We ran PBE+D3(BJ) on a free-standing 2D crystal of γ-gallium selenide (N = 3 layers) (remark: doubtful) and found that its VBM depth below vacuum is 5.25 eV. Measurements on GaSe (phase not stated) find an ionisation energy of 5.4 eV. When the (11-20) surface plane of KSn2AsBr2 (space group No. 187) (8.3-Å-thick slab) is calculated with SCAN, the VBM depth below vacuum is 4.27 eV.